First-principles data

orthorhombic tridymite (silica) (C222_1), (1 1 0) facet, 4.4 Å thick layer
functional: GGA-PBE
EA: 2.97 eV
experimental value: SiO2 (amorphous): electron affinity = 0.9 eV (300 K, approximate)

In4AlP5 (R3m), (11-20) facet, 8.2 Å thick layer
functional: GGA-PBEsol
EA: 4.05 eV

Li2GeWO6 (R-3), (11-20) facet, 10.1 Å thick layer
functional: GGA-PBE
EA: 4.39 eV

SnGeSiN4, film, in (100) orientation,, slab thickness of about 14 Å, surface indexed in the ordered cell
functional: GGA-PBEsol
EA: 4.87 eV